First-principles data

HfNb2Au9 (space group P-3m1) by GGA-PBEsol (remark: doubtful: a missing or small moment may come from starting with too little spin, or none; without LO-TO splitting) -> highest zone-center phonon frequency 151 cm-1
GeSi5 (space group Imm2, No. 44) by PET-OMAD-S (machine-learned potential) (remark: without LO-TO splitting) -> highest zone-center phonon frequency 495 cm-1
Nb6Mn4CoPd (space group I4/mmm, No. 139) by PET-OMat-S (machine-learned potential) (remark: without LO-TO splitting) -> highest zone-center phonon frequency 269 cm-1
Ga3Al2AsSb4 (space group R3m, No. 160), ε = -2.4% along [0001], all other strain components zero by GGA-PBEsol (remark: without LO-TO splitting) -> highest zone-center phonon frequency 338 cm-1